First-principles data

CpH adsorbed on α-cristobalite SiO2(101) with 4.9 single silanols per nm², adsorbed without dissociation, 0.61/nm² by r²SCAN+rVV10 => Q_Bader(adsorbate), net 0.04 e, vacuum-level change caused by the adsorbate -0.13 eV
a-InGaZnO₄, O atom (bonded to 2 In and 2 Ga; to 1 In and 2 Ga without the defect; 3.77 Å from the defect) at interstitial H (charge -1; as H on metal; nearest metals Zn at 1.6 Å, Zn at 1.7 Å, In at 3.2 Å, In at 3.2 Å and Ga at 3.3 Å) by r2SCAN (remark: not checked against measurements; a learned potential made the glass; usually not the lowest form at this charge; without the cell's charged background, about 0.2 eV higher per unit of positive charge; with the core hole its sign may differ) => O 1s BE shift (initial state only) vs. mean O BE of the defect-free film 0.01 eV, initial-state chemical shift of the O 1s XPS binding energy from the same atom's defect-free value 0.25 eV